r2SCAN+SOC gives the (0001) surface of Pt2AgTe3 (P-3m1) (10.3 Å film) a work function φ of 4.69 eV.
HSE06 predicts that a neutral Be vacancy in BeZnTe2 (P-4m2) (32-atom cell, from the pure elements) (remark: doubtful: it includes the strain energy of another functional's geometry) has an E_form of 2.79 eV.
r²SCAN predicts that Nb2RhAl3 (P63/mmc) has a length of lattice vector a of 5.203 Å, a c of 7.888 Å, a density of 6.639 g/cm^3, a mean nearest-neighbour (NN) spacing of 2.597 Å and a separation of the closest pair of atoms of 2.494 Å.
LDA gives the Ag2 Pd1(001) surface (I4/mmm) (film 5.9 angstroms in thickness) a DOS within ~0.2 eV of EF of 0.369 states/eV per atom.
PBEsol predicts that the P2 Zn1(010) surface (Pna2_1) (film 5.1 angstroms in thickness) has a work function φ of 4.89 eV.
HSE06 predicts that the neutral point defect V_{Zr} (site 2 of 3) in ordered Zr1.5Ti1.5TaSi4 (Pm) (32-atom supercell) has a DOS within ~0.4 eV of EF of 0.333 states/eV per atom.
MACE-MPA-0 (machine-learned potential) gives Cu1 Ga1 Y4 Zn2 (R-3m) (remark: without LO-TO splitting) a maximum zone-center phonon frequency (no LO-TO splitting) of 138 cm-1.
r²SCAN gives the neutral point defect Fe_{Ir} in Fe1 Ga2 Ir4 Zn1 (P4/mmm) (32-atom supercell, referenced to the pure elements) an E_form of 0.70 eV.
MS1 gives 15R-SiC a theoretical largest eigenvalue gap in the neighborhood of the Fermi level of 2.382 eV and a theoretical E_LUMO − E_HOMO of 2.382 eV. Measurements on SiC (R3m) find a band gap of 3.0 eV (15R, indirect).
r2SCAN+SOC gives the Ge1 Ta1 W1(10-10) surface (P-62m) (film 12.2 angstroms in thickness) (remark: doubtful: it includes the strain energy of another functional's geometry) a surface formation energy of 2.52 J m⁻².
r²SCAN gives a film, in (100) orientation, of Br5 Na2 Tl3 (~13 Å thick, indexed on the ordered crystal's axes) an ionization energy of 6.07 eV.
LDA gives the Ca1 O2(001) surface (Immm) (film 11.4 angstroms in thickness) an electron affinity of 2.40 eV.
MVS predicts that the Ca3 N6 Y1 Zr2(010) surface (C2/m) (film 10.0 angstroms in thickness) has a work function φ of 3.90 eV.
r²SCAN gives the neutral point defect V_{Si} in Sc2 Si1 Zn3 (Fmmm) (36-atom supercell, referenced to the pure elements) an E_form of 2.26 eV.
MS1 gives a (010) film of Zr2O (about 8 Å thick, with Sn for the outermost Zr) a work function φ of 4.18 eV.
AM05 gives the neutral point defect V_{Br} (site 2 of 3) in Bi1 Br5 Sr4 (C2/m) (30-atom supercell, referenced to the pure elements) (remark: doubtful: it includes the strain energy of another functional's geometry) an E_form of 5.09 eV.
DSH gives a neutral O vacancy (site 2 of 3) in BaTiAs2O8 (C2/m) (36-atom cell) a theoretical largest eigenvalue gap in the neighborhood of the Fermi level of 5.631 eV and a theoretical E_LUMO − E_HOMO of 5.631 eV.
r2SCAN+SOC gives the Cu1 Y3(110) surface (P4/mmm) (film 9.8 angstroms in thickness) (remark: doubtful: it includes the strain energy of another functional's geometry) a surface formation energy of 0.99 J m⁻².
HSE06 gives the (100) surface of YZnSbO (P4/nmm) (8.1 Å film) a theoretical direct band gap of 1.086 eV.
mBEEF predicts that the point defect Sn_{Sb} (site 4 of 5) in Al3 Ga3 P1 Sb5 (Pmm2) (1 out of 10) (remark: doubtful: it includes the strain energy of another functional's geometry) has a ΔE_sub of 1.09 eV.
PET-OMat-S (machine-learned potential) gives C4 Nb3 W1 (Fmm2) a heat of formation of -0.17 eV per atom.
LDA predicts that the neutral point defect H_{i} in Si1 Ti2 (P31m) (27-atom supercell) has a DOS within ~0.4 eV of EF of 0.670 states/eV per atom.
PBEsol predicts that the ordered Mg0.2Cd0.8S0.4Te0.6(11-20) surface (R3m) (film 8.8 angstroms in thickness) has a surface formation energy of 0.26 J m⁻².
PBEsol+DMFT predicts that the neutral point defect V_{Co} in Co1 Fe2 Pt9 (P4/mmm) (48-atom supercell) (remark: not the ground state) has a largest paramagnetic-state d-shell local moment at long times of 2.930 μB and a largest instantaneous d-electron local moment of 3.065 μB.